Calculated properties

Crystal  Symmetry  Theory  B$_0$ [GPa]
MgSc2NbN4  P2/m  r²SCAN  226
tetragonal Sr$_2$Pd$_4$Ga$_3$Sn  P$\bar{4}$m2  r²SCAN  85
Y2CoIn  P4/mmm  r²SCAN  68
hexagonal Hf$_2$RuAl$_3$  P6$_3$/mmc  r²SCAN  155
orthorhombic HfFe$_5$B$_2$  Immm  r²SCAN  207
rhombohedral KZrTe$_2$  R3m  r²SCAN+rVV10  36
TmMoO4Br  P-1  r²SCAN  61
Heusler LuCu2In  Fm-3m  r²SCAN  102
C14H18O12S2Zn  P-1  r²SCAN+rVV10  28
rhombohedral Ni$_4$Al$_3$Ge  R3  r²SCAN  171
SrRhIrGa2  I-4m2  r²SCAN  90
cubic LiCo$_5$S$_8$  F$\bar{4}$3m  r²SCAN  98
Sr3(BO3)P  P63/mmc  r²SCAN  61
Ca10(PO4)6Se  P-3  r²SCAN  89
ScZr3  Pmm2  r²SCAN  85
monoclinic K$_3$CaHP$_2$O$_8$  C2/m  r²SCAN  58